DFT results

adsorbed NHNH on Ru(10-11) by RPBE//rev-vdW-DF2 (remark: the same calculation in rev-vdW-DF2 missed its lab check on binding energies) → G_ads (harmonic), 10 Pa, 200 °C -1.04 eV, G_ads (harmonic), 10 Pa, 300 °C -0.77 eV, G_ads (harmonic), 10 Pa, 400 °C -0.51 eV
methylated a-SiO2 representing SiOCH, with surface densities of 2.8 nm⁻² for Si-CH3 and 1.4 nm⁻² for OH, benzenethiol adsorbed, in-plane cell area 1.45 nm² by r2SCAN+rVV10 (remark: not checked against measurements; one patch of a glass that a learned potential made; the slab may have a lower form) → non-dissociative adsorption energy (negative if bound) -0.81 eV
zinc-blende SiGe, B–vacancy complex (BGe–VSi), an ordered alloy, charge -1, spin 1, about C3v symmetry, nucleus: Si with 4 Ge at 2.40 to 2.42 Å, 2.42 Å from the atom with the most spin, mean of 6 alike by HSE06 (remark: the ground state is unsure; the isotropic part lacks core polarization) → eigenvalue of A(²⁹Si) closest to zero -11.6 MHz, ²⁹Si hyperfine parameter A2 (principal values ordered by magnitude) -12.6 MHz, largest-magnitude principal component of A(²⁹Si) -21.5 MHz
In-Ga-Zn oxide (amorphous, 2:1:1 metal atomic ratio), O atom (bonded to 2 In, 1 Ga and 1 Zn; 3.95 Å from the defect) at an O vacancy holding two H (charge 0; as two H on metals; the missing O was bonded to 4 In; nearest metals In at 1.9 Å, In at 2.4 Å, In at 2.6 Å, In at 3.5 Å and In at 3.6 Å) by r²SCAN (remark: such values missed their lab check; a learned potential made the glass; includes a lasting rearrangement of the glass) → ¹⁷O C_Q 1.15 MHz, electric field gradient asymmetry parameter 0.49
the gas-phase dissociation WFCl3 → WCl3 + F by PBE0-D3(BJ)//ωB97X-D3(BJ) (remark: not checked against measurements) → energy required to break the bond at T = 0 K 4.99 eV
a-Si3N4 slab terminated by NH2 (4.3 nm⁻²) and NH (4.3 nm⁻²), reaction [CH3O3S]* + MoO2Cl2 → Cl* + [CH3O3S]MoO2Cl at a full inhibitor layer of methanesulfonic acid (bound by MeSO3H + NH2* → CH3SO3* + NH3; 3.4 per nm²), in-plane cell area 1.16 nm² by ωB97M-V//r2SCAN+rVV10 (remark: not checked against measurements; its edge-sharing tetrahedra may be unusually reactive; one patch of a glass that a learned potential made; the slab has a lower form) → energy change of reaction from isolated reactants to adsorbed products -0.12 eV, ΔE, separated reactants → separated products 0.85 eV
Al2SiO5/GaN(0001) stack, mean line of the regular N atoms inside the GaN in a stack by PBEsol on HSE06 geometries (remark: one small model of the interface) → standard deviation of the site-resolved initial-state N 1s XPS shifts 0.06 eV
InGaZnO4 (amorphous, low density, 5.53 g/cm³), O atom (bonded to 1 Ga and 2 Zn; 3.68 Å from the defect) at interstitial H (charge -1; as a hydroxyl; nearest metals Ga at 2.3 Å, Zn at 2.4 Å, Zn at 2.7 Å, Ga at 2.8 Å and In at 2.9 Å) by HSE06 on r2SCAN geometries (remark: such values missed their lab check; a learned potential made the glass; metals trap two of the electrons, and in HSE06 such forms are almost never as stable as charge +1) → ¹⁷O C_Q 5.72 MHz
hydroxylated m-HfO2(001) with 7.6 bridging OH groups per nm², reaction O-H* + Hf(NEtMe)4 → O-Hf(NEtMe)3* + HNEtMe (first ligand exchange), in-plane supercell area 1.06 nm² by RPBE//r2SCAN+rVV10 (remark: r2SCAN+rVV10 missed its lab check on barriers; no saddle was found; the barrier from the intact adsorbed state is unknown) → overall energy barrier including desorption (largest rise from any state to a later one) 1.30 eV
amorphous Ga2O3, O atom (bonded to 3 Ga; 2.73 Å from the defect) at an O vacancy holding one H (charge -1; as H on metal; the missing O was bonded to 3 Ga; nearest metals Ga at 1.6 Å, Ga at 1.6 Å, Ga at 2.1 Å, Ga at 3.3 Å and Ga at 3.4 Å) by r²SCAN (remark: such values missed their lab check; a learned potential made the glass; metals trap two of the electrons, and in HSE06 such forms are almost never as stable as charge +1) → ¹⁷O C_Q 5.54 MHz, electric field gradient asymmetry parameter 0.19
monoclinic (P21/c) ZrO2 with Sc on 18.8% of the cation sites and compensating vacancies on 4.69% of the O sites, stress-free, one quasi-random Zr26Sc6O61 cell by LDA (remark: not checked against measurements) → mean electronic dielectric constant 5.09
gas-phase dissociation MoCpBr⁺ → MoCp + Br⁺ by ωB97M-V//ωB97X-D3(BJ) (remark: not checked against measurements) → 0 K dissociation energy 9.72 eV
hydrogenated amorphous silicon carbide (SiC:H) with 42% H (modelled as Si40C44H60), one H2O molecule, at one cell's bottleneck, centred 1.59 Å from the nearest atom of the undisturbed glass, closest contact H to H 1.77 Å by transition-state theory on r2SCAN+rVV10 (remark: not checked against measurements; the glass is a bond-switching model; what the saddle joins is unconfirmed; the barrier is only a lower bound for its path; a lower path may be missing; uncertain by an order of magnitude or more; a real film may be far more permeable) → log10 permeability coefficient (mol m⁻¹ s⁻¹ Pa⁻¹) for that cell at 200 °C, dilute gas -19.8, log10 permeability coefficient (mol m⁻¹ s⁻¹ Pa⁻¹) for that cell at 400 °C, dilute gas -18.3
gas-phase dissociation Mo(allyl)2 → Mo(allyl) + allyl by r2SCAN-D4//ωB97X-D3(BJ) (remark: not checked against measurements; a ground state's spin is unsure) → energy required to break the bond at T = 0 K 3.04 eV
clean Si0.25Ge0.75(001)-2×1, reaction Si2H6(g) → Si2H5* + H* (dissociative adsorption) at the two atoms of one dimer (bare Si and bare Si), 2.51 nm² cell by HSE06-D3(BJ)//r2SCAN+rVV10 (remark: not checked against measurements; one random arrangement of the alloy) → adsorption energy before reaction (negative if bound) -0.69 eV, product energy referenced to the separated reactants -2.63 eV
polar orthorhombic (Pca21) ZrO2 with Gd on 6.25% of the cation sites and F on 3.12% of the anion sites, zero stress, single Zr30Gd2O62F2 SQS, single domain, axis 1 ∥ long axis, axis 3 ∥ P (fluorite reference) by r²SCAN (remark: not checked against measurements) → piezoelectric modulus d33 -1.9 pm/V, piezoelectric modulus d31 -3.9 pm/V, piezoelectric modulus d32 -2.6 pm/V, piezoelectric modulus d15 -3.7 pm/V, piezoelectric modulus d24 9.4 pm/V, film piezoelectric modulus d33,f under substrate clamping, along c -3.82 pm/V
gaseous AsHF2⁻, doublet, anion of: difluoroarsine by ωB97X-D3(BJ) → arsenic–hydrogen distance 1.525 Å, distance between the central As atom and a coordinating F atom 1.960 Å, θ(F–As–F) 168 °, F–As–H angle 84 °
the reaction Sc(cyclo[C(CH2)CHCHCHCH])(MeCp)* → Sc(MeCp)* + cyclo[C(CH2)CHCHCHCH]* on Al/Sc-terminated Al3Sc(111) by harmonic transition-state theory on rev-vdW-DF2 (remark: this method missed its lab check on barriers; DFT didn't follow the whole path) → log10 of the rate constant of the forward reaction in s⁻¹ at 200 °C 5.9, log10 of the rate constant of the forward reaction in s⁻¹ at 300 °C 7.1, log10 of the rate constant of the forward reaction in s⁻¹ at 400 °C 8.0, 300 °C reverse rate constant per site at unit coverages, log10(k/s⁻¹) 5.8
gas-phase reaction SbH2(NEtMe) → SbH2 + NEtMe by a collision-limit estimate on CCSD(T)//PBE0-D3(BJ) (remark: not checked against measurements) → log10 of the upper-bound first-order rate constant (s⁻¹) in the high-pressure limit at 200 °C -3.8, log10 of the upper-bound first-order rate constant (s⁻¹) in the high-pressure limit at 300 °C 0.1, log10 of the upper-bound first-order rate constant (s⁻¹) in the high-pressure limit at 400 °C 2.8
clean C54 TiSi2(001) surface, surface Ti atom (bonded to 7 Si, and to F of the adsorbate; 0.1 Å above the adsorbate-free surface's top heavy atom) beside intact adsorbed MoF6, at a coverage of 0.64/nm² by PBEsol ΔSCF on r2SCAN+rVV10 geometries (remark: its lab check passed, but had no case like this; the thin slab distorts; the surface is metastable, as it has a lower form; partly dissociated, with a bond stretched by over 18%; at best metastable, as a reacted form is lower; a bond of the surface opens) → Ti 2p3/2 chemical shift referenced to the substrate's own Ti 2p3/2 line 0.71 eV
wurtzite-structure AlN containing 12.5 at.% zinc and 12.5 at.% silicon relative to total cations, fully relaxed Al36Zn6Si6N48 supercell, one special quasi-random structure by r2SCAN+rVV10 → ρ 3.669 g/cm3, effective polar phonon frequency (⊥ c) 645 1/cm, effective polar phonon frequency for E ∥ c 603 1/cm
clean Mo(110), reaction MoO2Cl2 → MoO2Cl2* (between the inhibitors) at a full inhibitor layer of pivalic acid (bound by tBuCOOH → C5H9O* + O* + ½ H2; 2.6 per nm²), in-plane cell area 1.54 nm² by optB88-vdW//r2SCAN+rVV10 (remark: not checked against measurements; the inhibitors move aside, over an unknown barrier; the top may be a constrained point on the way into the layer) → TS energy relative to separated reactants -0.14 eV, activation barrier from the adsorbed state 0.39 eV
the reaction Ru(tmm)* → Ru* + tmm* on Al-terminated RuAl(100), tmm: trimethylenemethane by rev-vdW-DF2 (remark: this method missed its lab check) → energy barrier for the surface reaction from the adsorbed initial state 1.64 eV
reactant complex of the gas-phase ligand exchange AlH(CH3)2 + AlH3 → AlH2(CH3) + AlH2(CH3), singlet state by ωB97X-D3(BJ) → Al–C separation for the bond that undergoes scission in the reaction 1.95 Å, Mayer bond order (MBO) of the Al–C bond cleaved during the reaction 1.10, Al–H separation for the bond that undergoes scission in the reaction 1.72 Å, Mayer bond order (MBO) of the Al–H bond cleaved during the reaction 0.50, d(Al–H) for the bond formed by the reaction 1.76 Å, aluminum-hydrogen bond order from Mayer analysis for the bond that the reaction forms 0.44